1. Pt₂NiZn (I4/mmm), (100) facet, film thickness 7.8 Å: GGA-PBEsol near-Fermi-level density of states (DOS, window half-width ≈ 0.2 eV) 1.016 states/eV per atom, electron spin polarization in an energy window around E_F -41.11 %, largest local magnetic moment (spin contribution) 0.672 Bohr magnetons
2. BaIrP (Cmce), (001) facet, film thickness 11.5 Å: HSE near-Fermi-level density of states (DOS, window half-width ≈ 0.2 eV) 0.465 states/eV per atom
3. VNi₂Zn (P4/mmm), (110) facet, film thickness 3.6 Å: HSE near-Fermi-level density of states (DOS, window half-width ≈ 0.2 eV) 0.484 states/eV per atom
4. Fe₄CoAl₂ (R-3m): HISS near-Fermi-level density of states (DOS, window half-width ≈ 0.2 eV) 0.318 states/eV per atom, electron spin polarization in an energy window around E_F -31.07 %, largest local magnetic moment (spin contribution) 3.030 Bohr magnetons
5. Hf₄C₃N (P4/mmm), (110) facet, film thickness 11.4 Å: r²SCAN near-Fermi-level density of states (DOS, window half-width ≈ 0.2 eV) 0.145 states/eV per atom
6. Ti₃AgTe₆ (R-3), (11-20) facet, film thickness 13.1 Å: HSE near-Fermi-level density of states (DOS, window half-width ≈ 0.2 eV) 0.326 states/eV per atom
7. MgLa2Pt2Al3 (Cm), (010) surface, 4.3 Å film: HSE near-Fermi-level density of states (DOS, window half-width ≈ 0.2 eV) 0.601 states/eV per atom
8. MnCoSn4 (I422), (100) surface, 6.4 Å film: GGA-PBEsol near-Fermi-level density of states (DOS, window half-width ≈ 0.2 eV) 0.604 states/eV per atom, electron spin polarization in an energy window around E_F -41.90 %, largest local magnetic moment (spin contribution) 2.986 Bohr magnetons
9. MnCo₃ (P-6m2), (11-20) facet, film thickness 4.9 Å: GGA-PBEsol near-Fermi-level density of states (DOS, window half-width ≈ 0.2 eV) 1.358 states/eV per atom, electron spin polarization in an energy window around E_F -26.86 %
10. FePt₂Ni₆ (C2/m), (100) facet, film thickness 7.7 Å: r2SCAN+rVV10 near-Fermi-level density of states (DOS, window half-width ≈ 0.2 eV) 0.911 states/eV per atom, electron spin polarization in an energy window around E_F -67.62 %, largest local magnetic moment (spin contribution) 3.193 Bohr magnetons
11. LaZnAl (C2/m), (110) surface, 11.8 Å film: BLYP near-Fermi-level density of states (DOS, window half-width ≈ 0.2 eV) 0.696 states/eV per atom
12. La₃Co (Pnma), (001) facet, film thickness 9.7 Å: HSE near-Fermi-level density of states (DOS, window half-width ≈ 0.2 eV) 1.052 states/eV per atom